{"compound": "a-SiO2 terminated by OSi(CH3)3 (2.1 nm⁻²) and OH (2.1 nm⁻²)", "system": "O atom (in C4H13HfO4; bonded to H, C and Hf) of reacted Hf(OMe)4 (turned into C4H13HfO4 (with H from the slab, on O)), areal coverage of 0.69 per square nanometer", "method": "r2SCAN ΔSCF on r2SCAN+rVV10 geometries", "remark": "its lab check passed, but had no case like this; one small patch, and a learned potential made the glass; the surface is metastable, as it has a lower form; other products may be lower", "core-level O 1s binding energy (from the vacuum level of the adsorbate-free surface, calibrated to one measured line) [eV]": 538.46, "core-level O 1s binding-energy shift (relative to the substrate's own line) [eV]": 0.88, "initial-state part of the O 1s shift (relative to the substrate's own line) [eV]": 0.59, "final-state (screening) part of the O 1s shift (relative to the substrate's own line) [eV]": 0.29}
{"compound": "(0001) face of hexagonal-phase La2O3 after hydroxylation, with OH at an areal density of 10.0 nm⁻²", "system": "surface O atom (bonded to 3 La, and to Zr of the adsorbate; 0.4 Å below the adsorbate-free surface's top heavy atom) beside the adsorbed product of the step O-Zr(C5H5)(NMe2)2* + H2O → O-Zr(C5H5)(NMe2)(OH)* + HNMe2 (earlier: ZrCp(NMe2)3 binds at O-H and loses NMe2 as HNMe2), areal coverage of 0.83 per square nanometer", "method": "PBEsol ΔSCF on r2SCAN+rVV10 geometries", "remark": "its lab check passed, but had no case like this; one of several forms of this termination; the surface is metastable, as it has a lower form; the product may have lower forms; a little less sure, as it converged slowly", "core-level O 1s binding energy (from the vacuum level of the adsorbate-free surface, calibrated to one measured line) [eV]": 532.51}
{"compound": "bare (001) surface of monoclinic HfO2", "system": "O atom (bonded to C and Si, and to Hf of the surface) of intact adsorbed Si(OEt)4, areal coverage of 0.95 per square nanometer", "method": "PBEsol ΔSCF on r2SCAN+rVV10 geometries", "remark": "its lab check passed, but had no case like this; the surface is metastable, as it has a lower form; partly dissociated, with a bond stretched by over 18%; at best metastable, as a reacted form is lower", "core-level O 1s binding energy (from the vacuum level of the adsorbate-free surface, calibrated to one measured line) [eV]": 538.05, "core-level O 1s binding-energy shift (relative to the substrate's own line) [eV]": 1.87}
{"compound": "non-crystalline InGaZnO4 carrying 6.9 OH per nm² of surface", "system": "surface O atom (bonded to Zn and Ga, and to Si of the adsorbate; 0.5 Å below the adsorbate-free surface's top heavy atom) beside intact adsorbed SiH2(NHtBu)2, areal coverage of 0.43 per square nanometer", "method": "r2SCAN ΔSCF on r2SCAN+rVV10 geometries", "remark": "its lab check passed, but had no case like this; one small patch, and a learned potential made the glass; the surface is metastable, as it has a lower form; a bond of the surface opens", "core-level O 1s binding energy (from the vacuum level of the adsorbate-free surface, calibrated to one measured line) [eV]": 535.43, "core-level O 1s binding-energy shift (relative to the substrate's own line) [eV]": 0.88, "initial-state part of the O 1s shift (relative to the substrate's own line) [eV]": 0.18, "final-state (screening) part of the O 1s shift (relative to the substrate's own line) [eV]": 0.70}